Calculated properties

InGaZnO$_{4}$ (amorphous), O atom (bonded to 1 In and 2 Ga; 3.32 Å from the defect) at an O vacancy (charge +2; the missing O was bonded to 2 In and 1 Zn; nearest metals In at 1.9 Å, In at 2.3 Å, Zn at 2.4 Å, Ga at 3.4 Å and Ga at 3.5 Å) / LAK on r2SCAN geometries (remark: such values missed their lab check; a learned potential made the glass; includes a lasting rearrangement of the glass) / ¹⁷O NMR quadrupolar coupling parameter C_Q 4.94 MHz